{"formula": "Ca2Ni9ZnH", "sg": "Cmm2", "xc": "r2SCAN meta-GGA", "net spin moment [μ_B/atom]": 0.23}
{"formula": "Na3Cr4O12", "sg": "C2", "xc": "r2SCAN+U", "net spin moment [μ_B/atom]": 0.00}
{"formula": "trigonal SrSiTeO6", "sg": "P312", "xc": "r2SCAN meta-GGA", "net spin moment [μ_B/atom]": 0.00}
{"formula": "rhombohedral NaCoF6", "sg": "R-3m", "xc": "r2SCAN+U", "net spin moment [μ_B/atom]": 0.00}